Computed values

We ran r2SCAN on zinc-doped GaAs with a dopant concentration of 10^17.9 cm⁻³, annealed at 425 °C after growth at 800 °C, an anion share of 0.94 and a hydrogen partial pressure of 10^−1.5 bar and found that its log10 of the free hole concentration p in cm⁻³ is 17.83, its log₁₀ of the concentration of compensating charges in cm⁻³ is 15.61, its log₁₀(solubility/cm⁻³) is 20.33 and its supersaturation (μ − μ_sat) is -1.03 eV.
We ran r2SCAN on tetragonal PdZr2SnTe2 (P-4m2) and found that its formation enthalpy is -0.8 eV atom⁻¹.